Simulation summary

[r2SCAN] Al9Sc2Mg in P4/mmm, neutral antisite scandium on the magnesium sublattice (Sc_Mg), 48-atom cell: mean outward relaxation of the nearest neighbours around the defect = 0.006 angstrom, largest displacement magnitude among host-lattice atoms = 0.022 angstrom
[r2SCAN] Zr5RuSb3 in P63/mcm, neutral Ru vacancy, 36-atom cell: mean outward relaxation of the nearest neighbours around the defect = 0.058 angstrom, largest displacement magnitude among host-lattice atoms = 0.169 angstrom
[r2SCAN] InRhZrMg in F-43m, neutral antisite magnesium on the zirconium sublattice (Mg_Zr), 32-atom cell: mean outward relaxation of the nearest neighbours around the defect = -0.022 angstrom, largest displacement magnitude among host-lattice atoms = 0.110 angstrom
[r2SCAN] GaPdRuHf in I-4m2, neutral antisite gallium on the palladium sublattice (Ga_Pd), 32-atom cell: mean outward relaxation of the nearest neighbours around the defect = 0.001 angstrom, largest displacement magnitude among host-lattice atoms = 0.071 angstrom
[r2SCAN] AlCo5MoTa in Amm2, neutral antisite aluminum on the cobalt sublattice (Al_Co) (site 3 of 3), 32-atom cell: mean outward relaxation of the nearest neighbours around the defect = 0.041 angstrom, largest displacement magnitude among host-lattice atoms = 0.163 angstrom
[r2SCAN] Pd12VY3 in P4/mmm, neutral palladium vacancy (Vac_Pd) (site 1 of 5), 32-atom cell: mean outward relaxation of the nearest neighbours around the defect = -0.011 angstrom, largest displacement magnitude among host-lattice atoms = 0.030 angstrom
[r2SCAN] K3Cu2F7 in I4/mmm, neutral F vacancy (site 3 of 3), 24-atom cell: mean outward relaxation of the nearest neighbours around the defect = -0.055 angstrom, largest displacement magnitude among host-lattice atoms = 0.240 angstrom
[r2SCAN] HfRuSb in F-43m, neutral Hf vacancy, 24-atom cell: mean outward relaxation of the nearest neighbours around the defect = -0.025 angstrom, largest displacement magnitude among host-lattice atoms = 0.030 angstrom
[r2SCAN] B3N2As in P3m1, neutral antisite boron on the arsenic sublattice (B_As) (site 1 of 2), 48-atom cell: mean outward relaxation of the nearest neighbours around the defect = -0.216 angstrom, largest displacement magnitude among host-lattice atoms = 0.235 angstrom
[r2SCAN] NiScLaP2 in P6_3mc, neutral lanthanum vacancy (V_La), 30-atom cell: mean outward relaxation of the nearest neighbours around the defect = 0.048 angstrom, largest displacement magnitude among host-lattice atoms = 0.092 angstrom
[r2SCAN] V3CrSnTe8 in R3m, neutral Te vacancy (next to 1 Sn and 3 V), 26-atom cell: mean outward relaxation of the nearest neighbours around the defect = -0.001 angstrom, largest displacement magnitude among host-lattice atoms = 0.341 angstrom
[r2SCAN] TiVCSi in Pmm2, neutral Ti vacancy (4-fold site), 32-atom cell: mean outward relaxation of the nearest neighbours around the defect = 0.181 angstrom, largest displacement magnitude among host-lattice atoms = 0.203 angstrom
[r²SCAN+rVV10] W2NbTaS8 in P3m1, neutral tungsten vacancy (V_W) (site 2 of 2), 36-atom cell: mean outward relaxation of the nearest neighbours around the defect = 0.049 angstrom, largest displacement magnitude among host-lattice atoms = 0.326 angstrom
[r²SCAN+D3(BJ)] In3Ga5Se6S2 in P3m1, neutral Ga-on-In antisite (site 3 of 3), 48-atom cell: mean outward relaxation of the nearest neighbours around the defect = -0.147 angstrom, largest displacement magnitude among host-lattice atoms = 0.188 angstrom
[r2SCAN] Mo3TaCN3 in P3m1, neutral antisite carbon on the nitrogen sublattice (C_N) (site 2 of 3), 32-atom cell: mean outward relaxation of the nearest neighbours around the defect = -0.034 angstrom, largest displacement magnitude among host-lattice atoms = 0.087 angstrom
[r2SCAN] Pd3Mn in P6_3/mmc, neutral palladium vacancy (V_Pd), 24-atom cell: mean outward relaxation of the nearest neighbours around the defect = -0.034 angstrom, largest displacement magnitude among host-lattice atoms = 0.055 angstrom